First-principles data

According to DFT-r2SCAN, rhombohedral Ge2Si3C3Sn2 in R3m has a DOS near E_F (about ±0.2 eV) of 0.142 states/eV per atom.
At the DFT-PBEsol level, orthorhombic HfVB2 in Pmn2_1 ([001], [010] shear strain component = +0.75%) shows a DOS near E_F (about ±0.2 eV) of 0.414 states/eV per atom, a total energy per atom referenced to zero strain of 0.357 meV atom⁻¹ and a shear stress of 1.416 GPa.
According to DFT-PBE, tetragonal BaCuHfO4 in I4mm (under an applied pressure of 8 GPa) (remark: doubtful) has a DOS near E_F (about ±0.2 eV) of 0.093 states/eV per atom.
At the DFT-PBEsol level, tetragonal Al2O2Se in I4/mmm shows a DOS near E_F (about ±0.2 eV) of 0.141 states/eV per atom.
At the rSCAN level, TaMoC2 in R-3m shows a DOS near E_F (about ±0.2 eV) of 0.421 states/eV per atom and an average electron speed at the Fermi level of 6.066 10⁵ m/s.
At the DFT-r2SCAN level, Tl2InBi3 in P-3m1 shows a DOS near E_F (about ±0.2 eV) of 0.501 states/eV per atom.
At the optB88-vdW level, monoclinic W3GeSi5 in Cm ([001], [010] shear strain component = +3%) (remark: doubtful) shows a DOS near E_F (about ±0.2 eV) of 0.115 states/eV per atom.
According to rVV10, WMo in Cmmm (on the lattice of TaMo) has a DOS near E_F (about ±0.2 eV) of 0.553 states/eV per atom and an average electron speed at the Fermi level of 6.957 10⁵ m/s.
According to DFT-r2SCAN, monoclinic FeMoPBi in Pm has a DOS near E_F (about ±0.2 eV) of 0.778 states/eV per atom, a spin polarisation near the Fermi level of -10.85 % and a maximum site-projected spin moment of 2.192 μ_B.
According to DFT-r2SCAN, Nb4BCS2 in P-3m1 has a DOS near E_F (about ±0.2 eV) of 0.392 states/eV per atom.
According to DFT (LDA), orthorhombic FeNiB2 in Amm2 ((001)-plane biaxial strain: +0.5%) has a DOS near E_F (about ±0.2 eV) of 0.443 states/eV per atom, an average electron speed at the Fermi level of 3.121 10⁵ m/s, a spin polarisation near the Fermi level of 6.47 % and a maximum site-projected spin moment of 1.086 μ_B.
At the rev-vdW-DF2 level, hexagonal ordered In0.5Al0.5BN2 in P-6m2 (remark: doubtful) shows a DOS near E_F (about ±0.2 eV) of 0.087 states/eV per atom.
At the DFT-PBEsol level, TiTaRu2 in P4/mmm shows a DOS near E_F (about ±0.2 eV) of 0.822 states/eV per atom and an average electron speed at the Fermi level of 3.115 10⁵ m/s.
At the DFT (LDA) level, trigonal TaWS3Se in P3m1 shows a DOS near E_F (about ±0.2 eV) of 0.411 states/eV per atom.
According to TPSS, cubic TlSrWNbO6 in F-43m (in the unit cell of KSrWNbO6) has a DOS near E_F (about ±0.2 eV) of 0.240 states/eV per atom.
At the revPBE level, monoclinic Ru3Ga4 in C2/m ((100)-plane biaxial strain: +1%) shows a DOS near E_F (about ±0.2 eV) of 0.752 states/eV per atom.
At the DFT (LDA) level, trigonal PtSiCSn in P3m1 (under an applied pressure of 6 GPa) shows a DOS near E_F (about ±0.2 eV) of 0.334 states/eV per atom.
At the r2SCAN+rVV10 level, α-AuO2F6 (remark: doubtful: the average over energy may be far from the value at the Fermi level itself, and can even change the other way) shows a DOS near E_F (about ±0.2 eV) of 0.719 states/eV per atom.
At the DFT-PBE level, YRe2SiC in Cmcm (at 8 GPa) shows a DOS near E_F (about ±0.2 eV) of 0.423 states/eV per atom.
At the DFT-PBEsol level, CaF2-type PtGa2 shows a DOS near E_F (about ±0.2 eV) of 0.377 states/eV per atom, an average electron speed at the Fermi level of 10.63 10⁵ m/s, a Hill-averaged shear modulus G_H of 22.96 GPa, a Young's modulus E in the Hill approximation of 65.06 GPa, an elastic stiffness c11 of 151.9 GPa and an elastic stiffness c12 of 119.9 GPa.
According to DFT-PBE, Pt2Bi3 in P63/mmc has a DOS near E_F (about ±0.2 eV) of 0.475 states/eV per atom.
According to DFT (LDA), hexagonal ordered Ti0.75Hf0.25 in P6_3/mmc has a DOS near E_F (about ±0.2 eV) of 1.068 states/eV per atom.
At the DFT-PBE level, cubic La2FeTiS6 in Fm-3m (under an applied pressure of 1.5 GPa) (remark: doubtful) shows a DOS near E_F (about ±0.2 eV) of 0.217 states/eV per atom.
According to DFT-PBE, TiWSi4 in Amm2 (+2% uniaxial strain along [100]) has a DOS near E_F (about ±0.2 eV) of 0.514 states/eV per atom.
At the revTPSS level, hexagonal dinickel germanide (Ni2Ge) in P6_3/mmc shows a DOS near E_F (about ±0.2 eV) of 0.625 states/eV per atom.
According to DFT-r2SCAN, orthorhombic SrTiNi2Zn in Amm2 has a DOS near E_F (about ±0.2 eV) of 0.764 states/eV per atom.
According to DFT-r2SCAN, trigonal Rb4CoAuC4 in P-3m1 has a DOS near E_F (about ±0.2 eV) of 0.406 states/eV per atom, a spin polarisation near the Fermi level of -52.98 % and a maximum site-projected spin moment of 0.991 μ_B.
According to PW91, tetragonal tungsten dioxide (WO2) in P4_2/mnm (in the unit cell of ZrO2) has a DOS near E_F (about ±0.2 eV) of 0.885 states/eV per atom.
At the DFT-PBE level, rhombohedral CaLa2HfZn4 in R-3m (uniaxially strained by +1% along [0001]) shows a DOS near E_F (about ±0.2 eV) of 0.975 states/eV per atom, a total energy per atom referenced to zero strain of 0.678 meV atom⁻¹ and a uniaxial tensile stress (negative in compression) of 0.822 GPa.
At the LDA (VWN) level, gamma-Nb4N3 in I4/mmm (+3% biaxial strain in the (001) plane) shows a DOS near E_F (about ±0.2 eV) of 0.429 states/eV per atom.
According to DFT-PBEsol, monoclinic niobium diantimonide (NbSb2) in C2/m ((010)-plane biaxial strain: +0.8%) (remark: doubtful) has a DOS near E_F (about ±0.2 eV) of 0.166 states/eV per atom.
At the DFT-PBEsol level, SiTa in I-4m2 shows a DOS near E_F (about ±0.2 eV) of 0.514 states/eV per atom and an average electron speed at the Fermi level of 6.224 10⁵ m/s.